First-principles data

Calculations on delafossite copper gallium oxide (R-3m, No. 166) with revPBE+D3 (remark: the highest of several in any direction) yield a zone-center LO phonon frequency of 731 cm^-1.

Calculations on perovskite YTiO3 (Pnma) with B3LYP (remark: the highest of several in any direction) yield a zone-center LO phonon frequency of 683 cm^-1.

With RPBE, we obtain for beta-caesium sulfate (remark: the highest of several in any direction) a zone-center LO phonon frequency of 1076 cm^-1.

With PBE, we obtain for spinel CdCr2O4 (Fd-3m) (remark: the highest of several) a zone-center LO phonon frequency of 616 cm^-1.

With HSE06+D3, we obtain for sulvanite Cu3VS4 (P-43m) (remark: the highest of several) a zone-center LO phonon frequency of 478 cm^-1.

Calculations on rock-salt europium selenide with PBE (remark: the same as its TO mode, since it is a metal in this method) yield a zone-center LO phonon frequency of 133 cm^-1. In the lab, it shows a zone-centre LO phonon of 176 cm⁻¹ (cubic, 4.2 K, Raman scattering).

Calculations on tetragonal Na3SbS4 (P-421c) with revPBE (remark: the highest of several in any direction) yield a zone-center LO phonon frequency of 378 cm^-1.

With HSE06+D3, we obtain for YAG (Y3Al5O12) (Ia-3d) (remark: the highest of several) a zone-center LO phonon frequency of 882 cm^-1.

Calculations on zircon-type neodymium vanadate with B3LYP (remark: the highest of several in any direction) yield a zone-center LO phonon frequency of 953 cm^-1.

With PBEsol+U, on the crystal relaxed again in that, we obtain for spinel zinc chromite (remark: the highest of several) a zone-center LO phonon frequency of 689 cm^-1.

With BLYP, we obtain for pyrochlore yttrium dititanate (Fd-3m, No. 227) (remark: the highest of several) a zone-center LO phonon frequency of 681 cm^-1.

Calculations on manganosite (manganese(II) oxide) with PBE (remark: the highest of several in any direction) yield a zone-center LO phonon frequency of 427 cm^-1. Experiment gives it a zone-centre LO phonon of 570 cm⁻¹ (reflectance).

Calculations on rock-salt cobalt(II) oxide with r²SCAN+U (remark: the mean of the levels into which its lower symmetry splits it; with HSE06's ε∞) yield a zone-center LO phonon frequency of 583 cm^-1. Experiment gives it a zone-centre LO phonon of 552 cm⁻¹ (rock-salt, 298 K, IR reflectance).

With PBEsol, we obtain for cubic perovskite barium zirconate (remark: the highest of several) a zone-center LO phonon frequency of 691 cm^-1.

Calculations on 2H-SnS2 (P-3m1) with B3LYP (remark: it relaxed far from the starting structure; the highest of several in any direction) yield a zone-center LO phonon frequency of 345 cm^-1.

Calculations on TmPO4 (I41/amd) with PBE+D3 (remark: the highest of several in any direction) yield a zone-center LO phonon frequency of 1160 cm^-1.

Calculations on orthorhombic aluminum tungstate with revPBE (remark: the highest of several in any direction) yield a zone-center LO phonon frequency of 1004 cm^-1.

Calculations on monoclinic bismuth manganite (C2/c, No. 15) with PBE+U (remark: the highest of several in any direction) yield a zone-center LO phonon frequency of 581 cm^-1.

Calculations on wurtzite zinc oxide (P6_3mc, No. 186) with RPBE (remark: the highest of several in any direction) yield a zone-center LO phonon frequency of 505 cm^-1. In experiments on ZnO (P63mc), the zone-centre LO phonon is 583 cm⁻¹ (wurtzite, E1, bulk sample, Raman spectroscopy).

Calculations on chalcopyrite zinc tin phosphide (I-42d, No. 122) with LDA (remark: the highest of several in any direction) yield a zone-center LO phonon frequency of 358 cm^-1.

With PBE+D3, we obtain for fluorite europium(II) fluoride (remark: the same as its TO mode, since it is a metal in this method) a zone-center LO phonon frequency of 169 cm^-1. Experimentally, it has a zone-centre LO phonon of 347 cm⁻¹ (fluorite, 298 K).

With HSEsol, we obtain for MgFe2O4 (Imma) (remark: the highest of several in any direction) a zone-center LO phonon frequency of 751 cm^-1.

With BLYP, we obtain for spinel zinc gallate (Fd-3m, No. 227) (remark: the highest of several) a zone-center LO phonon frequency of 604 cm^-1.

Calculations on K2SO4 (potassium sulphate) (Pnma, No. 62) with revPBE+D3 (remark: the highest of several in any direction) yield a zone-center LO phonon frequency of 1142 cm^-1.

Calculations on spinel mercury chromium sulfide with PBE+U (remark: the highest of several) yield a zone-center LO phonon frequency of 357 cm^-1.

Calculations on monoclinic magnesium tungstate with r²SCAN+D4 (remark: the highest of several in any direction) yield a zone-center LO phonon frequency of 928 cm^-1.

Calculations on tetragonal bismuth oxide bromide with r²SCAN (remark: the highest of several in any direction) yield a zone-center LO phonon frequency of 522 cm^-1.

With HSE06+D3, we obtain for palmierite-type barium orthovanadate (remark: the highest of several in any direction) a zone-center LO phonon frequency of 973 cm^-1.

Calculations on zircon-type ScPO4 (I41/amd) with r²SCAN+rVV10 (remark: the highest of several in any direction) yield a zone-center LO phonon frequency of 1208 cm^-1.

Calculations on RuO2 (ruthenium(IV) oxide) (P4_2/mnm, No. 136) with PBE0 (remark: the highest of several in any direction) yield a zone-center LO phonon frequency of 800 cm^-1.

Calculations on hexagonal cadmium selenide with r²SCAN (remark: the highest of several in any direction) yield a zone-center LO phonon frequency of 203 cm^-1. When CdSe (P63mc) is measured, the zone-centre LO phonon is 213.9 cm⁻¹ (wurtzite, E1, Raman).

With r²SCANh, we obtain for LiV3O8 (lithium trivanadate) (P2_1/m, No. 11) (remark: the highest of several in any direction) a zone-center LO phonon frequency of 1097 cm^-1.